formula, space group, case, theory, result
IrCo5, P-62m, -, LDA, cell volume per atom 11 Å3/atom
Y4Ga5Ge, C2/m, at the lattice parameters of Y4Si5Ge, r2SCAN, mean nearest-neighbour (NN) spacing 2.730 Å; mean first-shell distance ⟨R⟩ for the Ga site 2.837 Å
CaBi2O6, P-31m, -, HSE06, cell volume per atom 15 Å3/atom
ordered Sc0.375Ga0.125Al0.5N, Cm, under biaxial strain of -1% in the (010) plane, MACE-MPA-0+D3(BJ) (machine-learned potential), strain energy 1.840 meV per atom; mean biaxial stress (tension positive) -2.471 GPa
Hf3PtSe8, P-3m1, "-4.5% biaxial strain parallel to (0001), zero out-of-plane strain", r²SCAN+D3(BJ), mean nearest-neighbour (NN) spacing 2.586 Å; shortest bond length from Hf to its first coordination sphere 2.621 Å; longest Hf–X distance (X = first-shell neighbor) 2.622 Å
Co2NiAl5, R-3m, -, PBEsol, cell volume per atom 14 Å3/atom
Mg3Ga2O6, R3m, at the lattice parameters of Mg3In2O6, HSEsol, calculated band gap 3.1 eV
layered hexagonal MgMoN2, -, +4.5% [11-20]/[0001] shear strain, DD-RSH-CAM, calculated band gap 1.2 eV
FeCo3Zn4, P4/mmm, -, OFR2, electronic density of states near the Fermi level (within about 0.2 eV) 0.625 states/eV per atom; spin polarisation in the vicinity of the Fermi level -56.27 %; largest local magnetic moment (spin contribution) 2.448 μ_B
ordered Mg0.5Zn0.5Se0.25Te0.75, P-4m2, -, AM05, calculated band gap 1.8 eV
CsNiO2, Cmcm, AFM stacking of FM (001) layers, r2SCAN, net spin moment 0.0 Bohr magnetons per atom
BeAg2GeSe4, C2, -, r2SCAN, cell volume per atom 23 Å3/atom
AgTaI6, C2/m, -, PET-OMat-S+D3(BJ) (machine-learned potential), formation energy from the elements -0.6 eV atom⁻¹
Ga4Se4TeS, C2/m, -, r²SCAN+rVV10, electronic density of states near the Fermi level (within about 0.2 eV) 0.130 states/eV per atom
TaNi2Al5, I4/mmm, pressure: 6 GPa, HSE06, "second-order elastic constant C33 281.8 GPa; second-order elastic constant C44 127.3 GPa; ν (Hill average) 0.248; speed of sound (longitudinal, polycrystalline) 6.839 km/s; polycrystalline transverse sound velocity 3.962 km/s; elastic-constant Debye temperature TD 552.8 K"
Hf6Co4Cu5Au, Amm2, pressure: 4 GPa, LDA, electronic density of states near the Fermi level (within about 0.4 eV) 0.703 states/eV per atom